First-principles data

monoclinic GaInTe₂ in Pm, no. 6
functional: AMSET without the carriers' screening of phonons (r2SCAN's bands fitted to HSE06's, with spin-orbit coupling)
AMSET-calculated mobility at 600 K for an electron concentration of 10¹⁹ cm⁻³: 92 cm² V⁻¹ s⁻¹

Ag2In2Te3S in C2
functional: AMSET without the carriers' screening of phonons (r2SCAN's bands fitted to HSE06's, with spin-orbit coupling)
AMSET-calculated mobility at 600 K for an electron concentration of 10¹⁹ cm⁻³: 191 cm² V⁻¹ s⁻¹